DFT results

* amorphous multicomponent oxide with In, Ga and Zn cations in a mole ratio of 5:1:6, O atom (bonded to 2 In and 2 Zn; 3.51 Å from the defect) at an O vacancy (charge +2; the missing O was bonded to 1 In and 3 Zn; nearest metals Zn at 2.0 Å, In at 2.3 Å, Zn at 2.4 Å, Zn at 2.5 Å and In at 3.6 Å): r2SCAN meta-GGA (remark: not checked against measurements; a learned potential made the glass; without the cell's charged background, about 0.2 eV higher per unit of positive charge; with the core hole its sign may differ) initial-state O 1s core-level binding energy shift relative to the O average in the defect-free film -0.07 eV, initial-state ΔBE(O 1s) vs. the same atom without the defect 0.19 eV
* reaction Ir(CH2CHCH2)3(g) + 21/2 O2(g) → Ir(s) + 9 CO2(g) + 9/2 H2(g) + 3 H2O(g): ωB97M(2) with measured sublimation enthalpies (remark: the same calculation in ωB97M-V missed its lab check) heat of reaction at 298 K (ΔH) -45.21 eV
* gas-phase reaction NbF4 → NbF3 + F: PBE0-D3(BJ) (remark: not checked against measurements; a ground state's spin is unsure) BDE_298 544.5 kJ/mol, reaction entropy change at 298 K, 1 bar 147 J/(mol K)
* Rh vacancy on MnP-structured RhSi(011) with Si termination, non-reconstructed surface, lowest-γ termination: r2SCAN meta-GGA (remark: not checked against measurements; a lower path may exist) effective attempt frequency ν* (Vineyard) for migration across [100] 400 THz, abs(ν‡), imaginary mode at the transition state, across [100] 2.6 THz
* NH₂/NH-terminated β-Si₃N₄(0001) (6.0 NH₂ nm⁻², 6.0 NH nm⁻²), band of the twist of NH2 bonded to two Si (one mode per cell) at the reacting site after the step N-MoCl4* + NH3 → N-MoCl3(NH2)* + HCl (earlier: MoCl5 binds at N-H and loses Cl as HCl; one surface proton had also moved), computational cell 1.5 nm² in area: r2SCAN+rVV10 (remark: such values missed their lab check in r2SCAN+rVV10; the product may have lower forms) ω_harm 1152 cm⁻¹, harmonic band position after H → D exchange 813 cm⁻¹
* silver (space group Fm3̄m, #225), freestanding [110]-oriented nanowire, 2.04 nm in diameter,, 55 atoms per unit cell, T = 300 K, transport along the wire axis: PBEsol on rescaled r2SCAN geometries (remark: not checked against measurements; the k-mesh may miscount a channel) ballistic conductance 35.7 G₀, ballistic Landauer conductance per cross-sectional area G/A 0.866 ×10¹⁵ S/m², ballistic conductance per unit area relative to bulk 0.936, σ/σ_bulk (same constant τ) 0.787
* reaction GaCl₂(NH₃)(g) → GaCl(NH₃)(g) + Cl(g): B2GP-PLYP-D3(BJ)//ωB97X-D3(BJ) (remark: not checked against measurements) ΔE_diss(0 K) 2.55 eV
* lone Ti atom on a substrate-free pristine 1H-TaS₂ single layer: r2SCAN+rVV10 on rev-vdW-DF2 geometries (remark: not checked against measurements; noisy, as this method makes the sheet falsely magnetic) through-sheet diffusion barrier from where the atom lands 3.84 eV